Computed values

DFT-r2SCAN run on Rb₂ZnSnTe₄ in I4̄2m finished: mean electron effective mass = 0.36 electron masses
MN15-L run on β-acetonitrile (C2H3N) in Cmc21, at 1 GPa finished: mean electron effective mass = 1.04 electron masses
DFT-PBEsol run on Ba₂TiSnO₆ in P4/mmm finished: mean electron effective mass = 0.39 electron masses
PBEsol+D3(BJ) run on NaCaLuH6 in P-6 (remark: doubtful) finished: mean electron effective mass = 1.04 electron masses